Simulation summary

Formula; Symmetry; Method; Result
Ca2PtCu; P21/m; DFT-r2SCAN; "imaginary part of the interband dielectric function at 0.5 eV 28; imaginary part of the interband dielectric function at 0.75 eV 21; imaginary part of the interband dielectric function at 1 eV 21; imaginary part of the interband dielectric function at 1.25 eV 20; imaginary part of the interband dielectric function at 1.5 eV 18; imaginary part of the interband dielectric function at 2 eV 14"
MgPtZn2; I4/mmm; DFT-r2SCAN; "imaginary part of the interband dielectric function at 0.5 eV 5.8; imaginary part of the interband dielectric function at 0.75 eV 7.2; imaginary part of the interband dielectric function at 1 eV 14; imaginary part of the interband dielectric function at 1.25 eV 14; imaginary part of the interband dielectric function at 1.5 eV 10; imaginary part of the interband dielectric function at 2 eV 21"
Ba2CaPdO6; Fm-3m; DFT-r2SCAN; "imaginary part of the interband dielectric function at 0.5 eV 8.8; imaginary part of the interband dielectric function at 0.75 eV 7.8; imaginary part of the interband dielectric function at 1 eV 6.6; imaginary part of the interband dielectric function at 1.25 eV 2.6; imaginary part of the interband dielectric function at 1.5 eV 1.8; imaginary part of the interband dielectric function at 2 eV 0.00"
FePt2Zn; I4/mmm; DFT-r2SCAN; "imaginary part of the interband dielectric function at 0.5 eV 25; imaginary part of the interband dielectric function at 0.75 eV 23; imaginary part of the interband dielectric function at 1 eV 24; imaginary part of the interband dielectric function at 1.25 eV 22; imaginary part of the interband dielectric function at 1.5 eV 21; imaginary part of the interband dielectric function at 2 eV 25"
TiAgSn; P63/mmc; DFT-r2SCAN; "imaginary part of the interband dielectric function at 0.5 eV 36; imaginary part of the interband dielectric function at 0.75 eV 38; imaginary part of the interband dielectric function at 1 eV 38; imaginary part of the interband dielectric function at 1.25 eV 31; imaginary part of the interband dielectric function at 1.5 eV 24; imaginary part of the interband dielectric function at 2 eV 17"
Mg2Ag9Sn; P4/mmm; DFT-r2SCAN; "imaginary part of the interband dielectric function at 3 eV 6.4; imaginary part of the interband dielectric function at 5 eV 3.8"
ZrNb4Ir5; P4/mmm; DFT-r2SCAN; "imaginary part of the interband dielectric function at 3 eV 27; imaginary part of the interband dielectric function at 5 eV 13"
TaVGe; P-62m; DFT-r2SCAN; "imaginary part of the interband dielectric function at 0.5 eV 46; imaginary part of the interband dielectric function at 0.75 eV 36; imaginary part of the interband dielectric function at 1 eV 30; imaginary part of the interband dielectric function at 1.25 eV 27; imaginary part of the interband dielectric function at 1.5 eV 32; imaginary part of the interband dielectric function at 2 eV 28"